vdW-DF3-opt2 predicts that an YSeO<sub>3</sub>F(001) slab (space group P2<sub>1</sub>/c) (10.6 Å slab) has a valence band maximum below the vacuum level of 7.5 eV.

HSE12s predicts that the (100) surface of CsCu2Cl2I (space group P21/m) (7.1 Å film) has a valence band maximum below the vacuum level of 5.6 eV.

TPSS predicts that a free-standing 2D crystal of In<sub>2</sub>Al<sub>2</sub>S<sub>3</sub>Se has a valence band maximum below the vacuum level of 6.3 eV.

HSE12s gives an ordered AlP<sub>0.4</sub>Sb<sub>0.6</sub>(100) slab (space group I-4m2) (8.3 Å slab) a valence band maximum below the vacuum level of 5.3 eV.

LDA gives a free-standing 2D crystal of ScSb<sub>3</sub>Se<sub>4</sub>Te<sub>2</sub> (space group Pm) (2L) (remark: doubtful) a valence band maximum below the vacuum level of 4.2 eV.

HSE06 predicts that a GaAl<sub>3</sub>BAs<sub>5</sub>(11-20) slab (space group R3m) (3.9 Å slab) has a valence band maximum below the vacuum level of 5.9 eV.

HSE06 gives a (100) slab of rubidium gold oxide (Rb<sub>5</sub>Au<sub>3</sub>O<sub>2</sub>) (space group Pbam) (14.6 Å slab) a valence band maximum below the vacuum level of 3.3 eV.

vdW-DF2 gives the (100) surface of MgZn2S2Se (space group Imm2) (11.7 Å film) a valence band maximum below the vacuum level of 6.2 eV.

LDA predicts that a (100) slab of cesium silver chloride (CsAgCl<sub>2</sub>) (space group P4/nmm) (9.9 Å slab) has a valence band maximum below the vacuum level of 5.6 eV.

WC gives an InAlPAs(010) slab (space group Cm) (4.1 Å slab) a valence band maximum below the vacuum level of 5.5 eV.

PBEsol gives a Ba<sub>2</sub>MgB<sub>2</sub>S<sub>6</sub>(100) slab (space group C2/m) (5.0 Å slab) a valence band maximum below the vacuum level of 4.2 eV.

HISS gives a wolframite-type magnesium molybdate(010) slab (space group P2/c) (11.4 Å slab) a valence band maximum below the vacuum level of 8.7 eV.

PBEsol+D3 predicts that the trigonal KNaCd2Sb2 (11-20) surface (space group P-3m1, no. 164) (film thickness 4.8 Å) has a valence band maximum below the vacuum level of 3.8 eV.

HSE06 gives a free-standing 2D crystal of GeBi<sub>2</sub>Se<sub>4</sub> (space group R-3m) (2L) a valence band maximum below the vacuum level of 5.8 eV.

HSE12s predicts that a Zr<sub>2</sub>N<sub>2</sub>O(010) slab (space group C2/m) (6.4 Å slab) has a valence band maximum below the vacuum level of 5.0 eV.

HSEsol+SOC gives a SrB<sub>2</sub>C<sub>2</sub>(100) slab (space group P4/mbm) (5.4 Å slab) a valence band maximum below the vacuum level of 4.7 eV.